Calculated properties

tetragonal Zn2InGa intermetallic (P4/mmm, tetragonal) was studied in HSE, where its calculated band gap equals 0.00 eV.
Within PBEsol+SOC, tetragonal RbCo2P2 (rubidium cobalt phosphide) (I4/mmm, tetragonal) (on the lattice of CsCo2P2) is found to have a density of states within about 0.2 eV of the Fermi level of 0.490 states/eV per atom.
tetragonal BaPdGeSi2 (I4mm, tetragonal) was studied in optB88-vdW, where its calculated band gap equals 0.00 eV.
orthorhombic Pd2Cd5Au intermetallic (Cmmm, orthorhombic) was studied in HSE, where its formation energy equals -0.35 eV/atom.
Within HSE, cubic RhCo7 intermetallic (Fm-3m, cubic) is found to have a formation energy of -0.20 eV/atom.
orthorhombic CdPtSn2O6 (cadmium platinum tin oxide) (Cmmm, orthorhombic) (-0.75% uniaxial strain along [001]) was studied in HSE, where its energy relative to the unstrained cell equals 0.590 meV/atom and its uniaxial stress, positive in tension equals -1.993 GPa.
Li2MgZrSe4 (P2/m) was studied in r2SCAN+rVV10, where its calculated smallest direct gap equals 0.864 eV.
TaNbPd (P4/nmm) was studied in DFT-LDA, where its volume equals 16.2 Å³/atom.
monoclinic MgCdZn2Te3S (Cm, monoclinic) was studied in GGA-PBEsol (remark: doubtful), where its static dielectric constant equals 10.6.
rhombohedral Pb3Zn2S2Se3 (R3m, rhombohedral) was studied in HSE (remark: doubtful), where its electron effective mass equals 0.31 m_e.
Within GGA-PBEsol, SrCa4O5 (C2/m) (-0.8% biaxial strain in the (001) plane) is found to have a volume of 14.0 Å³/atom.
monoclinic WInO4 (tungsten indium oxide) (P2_1/c, monoclinic) (-3.6% uniaxial strain along [100]) was studied in SevenNet-0 (machine-learned potential), where its lowest optical phonon at the zone centre (negative if imaginary) equals 79.80 cm⁻¹.
Ti4TaV3Mn2 (Amm2) (+3% uniaxial strain along [100]) was studied in GGA-PBEsol, where its lowest optical phonon at the zone centre (negative if imaginary) equals 60.84 cm⁻¹.
tetragonal NbNiSi2 (niobium nickel silicide) (P4/nmm, tetragonal) was studied in HSE, where its lowest optical phonon at the zone centre (negative if imaginary) equals 159.1 cm⁻¹.
hexagonal Zr3IrRh2Zn3 intermetallic (P-62m, hexagonal) was studied in MACE-MPA-0 (machine-learned potential) (remark: without LO-TO splitting), where its highest zone-center phonon equals 195 cm-1.
orthorhombic HgZnTe2 (mercury zinc telluride) (Pmc2_1, orthorhombic) was studied in r²SCAN, where its volume equals 31.8 Å³/atom.
Within HSE, trigonal Ta2Ti2CN (P3m1, trigonal) is found to have a calculated band gap of 0.00 eV.
orthorhombic Ba4ZnCd intermetallic (Cmmm, orthorhombic) (-4.5% biaxial strain in the (001) plane) was studied in rev-vdW-DF2, where its volume equals 41.9 Å³/atom.
Within N12, B4NP2As (Cm) is found to have a formation energy of -0.24 eV/atom.
Within HSE12s, trigonal B4P3Sb (P3m1, trigonal) (-0.5% uniaxial strain along [1-100]) is found to have a calculated smallest direct gap of 1.926 eV, an energy relative to the unstrained cell of 0.375 meV/atom and a uniaxial stress, positive in tension of -1.844 GPa.
1T-MnSe2 (P-3m1, trigonal) was studied in vdW-DF-cx, where its density of states within about 0.2 eV of the Fermi level equals 0.508 states/eV per atom, its mean Fermi velocity equals 3.097 10⁵ m/s, its spin polarisation near the Fermi level equals 3.55 % and its largest spin moment on one atom equals 3.171 μB. Experiment gives MnSe2 (cubic, Pa-3) an ordered moment of 5 μB (for Mn, 4.2 K).
Within GGA-PBEsol, Cu5Al3 (Cmmm) is found to have a volume of 12.4 Å³/atom.
rhombohedral LiAlPb2O6 (lithium aluminum lead oxide) (R3, rhombohedral) was studied in r²SCAN, where its lattice constant a equals 5.289 Å, its lattice constant c equals 14.17 Å, its density equals 7.900 g/cm³, its mean distance to the nearest neighbour equals 1.971 Å and its mean distance from Pb to its 6 nearest neighbours equals 2.194 Å.
Hf2TiSnC4 (P3m1) was studied in B3LYP (remark: doubtful: the k-points may have missed a band edge, or a crossing of bands), where its calculated band gap equals 2.28 eV.
AuNO2F6 (P2/m) was studied in rVV10, where its electron effective mass equals 2.05 m_e.
Ti2GaN (P63/mmc) was studied in HISS, where its calculated band gap equals 0.00 eV.
Within r2SCAN+SOC, cubic Rb2TaCl6 (rubidium tantalum chloride) (Fm-3m, cubic) is found to have a volume of 28.4 Å³/atom.
Within GGA-PBEsol, NaYO2 (P63/mmc) is found to have a static dielectric constant of 14.9.
triclinic KAuSe2O8 (P-1, triclinic) (on the lattice of RbAuSe2O8) was studied in r²SCAN (remark: without LO-TO splitting), where its highest zone-center phonon equals 966 cm-1.
cubic TaMnCoAl intermetallic (F-43m, cubic) (at 1.5 GPa) was studied in r²SCAN, where its calculated smallest direct gap equals 0.534 eV.
Within GGA-PBEsol, trigonal SrZrSO6 (P312, trigonal) is found to have a volume of 13.0 Å³/atom.
Within HSE, trigonal TiTaMoRu3 intermetallic (P3m1, trigonal) is found to have a formation energy of -0.35 eV/atom.